Mg7ZnO8 (space group P4/mmm)
functional: r²SCAN
electronic permittivity by r2SCAN: 3.20

BaLaMoTcO6 (space group Pc)
functional: r2SCAN+U
net magnetic moment: 0.00 μB per atom